Simulation summary

| Formula | Space group | Case | Method | Remark | Result |
|---|---|---|---|---|---|
| ordered Hf0.5Zr0.5O2 (100) surface | P2_1 | 15.1-Å-thick slab | SevenNet-l3i5+D3(BJ) (machine-learned potential) | - | γ_surf 1.9 J/m^2 |
| Cd2AsBr | P3m1 | neutral As-on-Cd antisite (4-fold site), 36-atom cell | DFT-PBEsol | - | D(E) averaged from about 0.4 eV below to about 0.4 eV above EF 0.162 states/eV per atom |
| Mo4GaSe4S4 | Cm | neutral Mo vacancy (next to 3 Mo, 3 S and 3 Se), 26-atom cell | DFT-PBEsol | - | average outward displacement of the defect's nearest neighbors -0.051 Å; maximum host-atom displacement 0.263 Å |
| Ga2SeS | R3m | sheet, 3 layers | rev-vdW-DF2 | doubtful | electron affinity χ 4.1 eV |
| WS2 | - | substitutional Br on the S site in a sheet, on 1 of 24 sublattice sites | DFT (r2SCAN) | doubtful | WF 4.0 eV |
| α-Sn (111) surface | Fd-3m | d_slab = 15.1 Å, hydrogen termination | DFT-PBEsol | - | z_max − z_min of the non-H nuclei in the slab 12.13 Å; d_min (non-H atoms only) 2.813 Å |
| Sr3CdGe4Si | Cm | - | DFT-PBEsol | - | V/N 24 Å^3/atom |
| orthorhombic RuB2 (100) surface | - | 8.5-Å-thick slab | r²SCAN+D3(BJ)-ATM | - | D(E) averaged from about 0.2 eV below to about 0.2 eV above EF 0.267 states/eV per atom |
| ordered Ga0.5Al0.5P | P3m1 | substitutional Se on the P site (next to 3 Al and 1 Ga), on 1 of 18 sublattice sites | DFT-PBEsol | - | energy of substitution 0.5 eV |
| trigonal PtBi2 | P31m | substitutional In on the Bi site (site 2 of 3), on 1 of 18 sublattice sites | DFT-PBEsol | - | D(E) averaged from about 0.4 eV below to about 0.4 eV above EF 0.417 states/eV per atom |
| HfSi (10-10) surface | P6_3/mmc | 12.9-Å-thick slab | DFT-PBE | - | D(E) averaged from about 0.2 eV below to about 0.2 eV above EF 0.267 states/eV per atom |
| PtAl (110) surface | P4/mmm | 18.1-Å-thick slab | DFT-PBEsol | - | average nearest-neighbor distance ⟨dNN⟩ 2.623 Å; distance between the top and bottom atomic planes of the slab 15.81 Å; shortest interatomic contact 2.532 Å |
| SnSSe | P3m1 | P substituting for S (site 3 of 3), 1 in 12 | PET-OMat-S+D3(BJ) (machine-learned potential) | - | energy of substitution 1.7 eV |
| Si3CGe2 | I-4m2 | (100) surface, 7.3 Å film, hydrogen-capped | DFT-PBE | doubtful: it includes the strain energy of another functional's geometry | surface formation energy with respect to the bulk and H2 molecules -0.325 J/m^2 |
| AgNaBr2 | R-3m | substitutional I on the Br site, on 1 of 14 sublattice sites | hybrid DFT (HSE06) | - | calculated widest band gap in the vicinity of the Fermi level 3.514 eV; calculated energy of the lowest unoccupied state relative to the highest occupied state 3.514 eV |
| ReRu3 | P6_3/mmc | - | DFT-PBEsol | - | D(E) averaged from about 0.2 eV below to about 0.2 eV above EF 0.689 states/eV per atom |